First-principles data

## Ga on Al's site near the interface of Al2O3 on cation-terminated In0.5Ga0.5As(001), 2.0 Å into the amorphous Al2O3 from interface 2, the lower cation-terminated (001) face of In0.5Ga0.5As against Al2O3, at a site bonded to 4 O
HSE06 results
remark: one site in one model
integrated spin density in charge state 0: 0.00 μB
shortest bond length of the Ga atom, to O, charge state 0: 1.776 Å
IAO partial charge on Ga (charge state 0): 1.14 e

## interstitial O near the interface of amorphous HfO2 on monolayer MoS2, 0.4 Å into the monolayer MoS2 from interface 1, bonded to 3 Hf at charge +1, bonded to 3 Hf at charge -2
HSE06+D3(BJ) results
remark: one site in one model; the defect moves or rebonds away from this site
integrated spin density in charge state 0: 0.00 μB
shortest bond length of the O atom, to Hf, charge state 0: 1.921 Å
IAO partial charge on O (charge state 0): -0.73 e